First-principles data

r2SCAN meta-GGA predicts that MoCu3 (Fm-3m) has an enthalpy of formation of 0.36 eV per atom.

DFT (PBEsol) gives ordered Sn0.25Si0.25Ge0.5 (Pmn2_1) an enthalpy of formation of 0.07 eV per atom.

SG4 gives Sc2S2Se (R-3m) (remark: doubtful: it includes the strain energy of another functional's geometry) an enthalpy of formation of -1.76 eV per atom.

r2SCAN+SOC predicts that Ga3InNAs3 (Amm2) (remark: doubtful: it includes the strain energy of another functional's geometry) has an enthalpy of formation of -0.13 eV per atom.

As measured, Si2Te3 (P-31c) has a formation enthalpy of -18.6 kcal/mol (298 K). rVV10 gives silicon telluride (P-31m) an enthalpy of formation of 0.05 eV per atom.

LAK gives CsHgBrI2 (P2_1/m) (remark: doubtful: it includes the strain energy of another functional's geometry) an enthalpy of formation of -1.12 eV per atom.

mBEEF predicts that Ti2AlO (P6_3/mmc) (remark: doubtful: it includes the strain energy of another functional's geometry) has an enthalpy of formation of -1.57 eV per atom.

r2SCAN+D3(BJ) gives ordered ZrS0.5Se1.5 (Pm) an enthalpy of formation of -1.65 eV per atom.

DFT-LDA predicts that B4PAsSb2 (Pmm2) (remark: doubtful: it includes the strain energy of another functional's geometry) has an enthalpy of formation of 0.16 eV per atom.

vdW-DF predicts that Heusler MgNi2In (Fm-3m) has an enthalpy of formation of -0.13 eV per atom.

PBEsol+D3(BJ) gives ordered Mg0.5Cd0.5O (Pmmn) (remark: doubtful: it includes the strain energy of another functional's geometry) an enthalpy of formation of -1.96 eV per atom.

TM gives HfRuI2Br4 (C2/m) (remark: doubtful: it includes the strain energy of another functional's geometry) an enthalpy of formation of -1.07 eV per atom.

r2SCAN meta-GGA predicts that SrZrNi2 (P4/mmm) has an enthalpy of formation of -0.14 eV per atom.

r2SCAN meta-GGA predicts that PdAl4Si (P4/mmm) has an enthalpy of formation of -0.32 eV per atom.

r2SCAN+rVV10 gives lithium zinc phosphate (I-4) an enthalpy of formation of -2.35 eV per atom.

DFT (PBEsol) gives K4Pd2S3O3 (Cm) an enthalpy of formation of -0.73 eV per atom.

PBEsol+D3(BJ) gives K2Mg2PAs (P4mm) (remark: doubtful: it includes the strain energy of another functional's geometry) an enthalpy of formation of -0.69 eV per atom.

DFT (PBEsol) gives CsYCdCl6 (P312) an enthalpy of formation of -1.92 eV per atom.

In experiments on Sb2Te3 (rhombohedral, R-3m), the formation enthalpy is -56.5 kJ/mol (298 K). DFT (PBEsol) gives Sb2Te3 (I41md) an enthalpy of formation of 0.11 eV per atom.

r2SCAN+rVV10 predicts that LuCo4Au (F-43m) has an enthalpy of formation of -0.19 eV per atom.

SevenNet-l3i5 (machine-learned potential) gives MgPtPdSn (F-43m) an enthalpy of formation of -0.68 eV per atom.

RPA@r2SCAN gives MnFe2Rh (I4/mmm) (remark: doubtful: it includes the strain energy of another functional's geometry) an enthalpy of formation of 0.13 eV per atom.

HSE06 hybrid DFT gives LaAg2Pt3 (Cmmm) an enthalpy of formation of -0.62 eV per atom.

HSE06 hybrid DFT predicts that AgIn2 (P4/nmm) (remark: doubtful: it includes the strain energy of another functional's geometry) has an enthalpy of formation of 0.01 eV per atom.

DFT (PBEsol) gives calcium hexafluoroplumbate (R-3) (remark: doubtful: it relaxed to a cell whose proportions differ from the given one's by over 8%) an enthalpy of formation of -2.69 eV per atom.

PET-OMAD-S (machine-learned potential) predicts that SbSe5 (P2/m) has an enthalpy of formation of -0.06 eV per atom.

DFT (PBEsol) predicts that PbIrF6 (R-3) has an enthalpy of formation of -1.80 eV per atom.

HSE06 hybrid DFT predicts that In4AlP3N2 (Cm) (remark: doubtful: it includes the strain energy of another functional's geometry) has an enthalpy of formation of -0.20 eV per atom.

DFT (PBEsol) predicts that TiAgAl (Immm) has an enthalpy of formation of -0.19 eV per atom.

DFT (PBEsol) predicts that InVO2 (R-3m) has an enthalpy of formation of -1.76 eV per atom.

r2SCAN+rVV10 predicts that MnNi4Ga3 (R-3m) has an enthalpy of formation of -0.39 eV per atom.

SOGGA11 gives Sc2InAuO6 (P-1) (remark: doubtful: it includes the strain energy of another functional's geometry) an enthalpy of formation of -1.74 eV per atom.